La2NiCuGe2 [P-6m2] (-1% biaxial strain in the (0001) plane) was studied in PBEsol, where its strain normal to the (0001) plane equals 0.931 %.
GaAl5P5As [P3m1] (-3.6% biaxial strain in the (0001) plane) was studied in HSE06, where its strain normal to the (0001) plane equals 1.976 %.